compound  space group  case  functional  result
ZrCuNi₃Ga  R3m  -  HSE  near-Fermi-level density of states (DOS, window half-width ≈ 0.4 eV) 0.486 states/eV per atom; Γ-point frequency of the computational cell's topmost phonon branch 371.2 cm⁻¹
MgZn2SSe2  I-4m2  +1% biaxial strain in the (100) plane  GGA-PBEsol  ΔE vs. the undeformed cell 1.463 meV atom⁻¹; half-trace of the in-plane stress tensor (compression negative) 1.123 GPa
WMoRuCu  Pmm2  -  GGA-PBEsol  formation enthalpy 0.2 eV per atom
K2NaP  F-43m  -  HSE  calculated minimum direct energy gap 1.660 eV
Si₅C  P3m1  -  DFT-LDA  cell volume per atom 16 Å³ per atom
MgCoGa  I4mm  -  GGA-PBEsol  lowest zone-center optical phonon frequency (negative if imaginary) 191.4 cm⁻¹
Pb₃ZnSe₄  I4̄2m  -  MS-B86bl  cell volume per atom 36 Å³ per atom
distrontium germanide  Fm3̄m  -  GGA-PBEsol  bulk modulus B 30 GPa